- Cs2CdPdCl6 [I4/mmm]: r²SCAN+rVV10 shifted to the HSE06 gap refractive index at 589 nm (across c) 2.29, refractive index at 589 nm (along c) 2.60
- DyZnPO [R-3m]: r²SCAN field gradient Vzz (O) -1.85 ×10²¹ V/m², field gradient's asymmetry (O) 0.00, quadrupole coupling size (O) 1.14 MHz, highest NQR line (O) 0.343 MHz
- Ca2Pt7AlSi3 [I-4m2]: r²SCAN reflectance (450 nm) 55 %, reflectance (550 nm) 59 %, reflectance (633 nm) 58 %, reflectance (650 nm) 58 %
- ScMn2Pd8 [C2/m]: r²SCAN plasma frequency 3.29 eV, rms Fermi velocity 4.59 ×10⁵ m/s, resistivity times mean free path 22.8 ×10⁻¹⁶ Ω m², lowest plasma frequency 3.03 eV, highest plasma frequency 3.74 eV, resistivity times mean free path along best axis 17.4 ×10⁻¹⁶ Ω m²
- CoTeS [P3m1]: r²SCAN+rVV10 mean interband ε2 from 800 to 2500 nm 24
- TeOF2 [Pnna]: r²SCAN+rVV10 hole mass (along a) 1.6 m_e, hole mass (along c) 2.5 m_e, hole mass (along b) 2.9 m_e
- NbRh5Si [P4/mmm]: r²SCAN mean Bader basin volume (Nb) 12.0 Å³, mean Bader basin volume (Rh) 16.0 Å³, mean Bader basin volume (Si) 9.3 Å³
- Ta8CN7 [Fm-3m]: r²SCAN states at the Fermi level per eV per atom of its element (Ta 5d) 0.62, states at the Fermi level per eV per atom of its element (C 2p) 0.15, states at the Fermi level per eV per atom of its element (N 2p) 0.13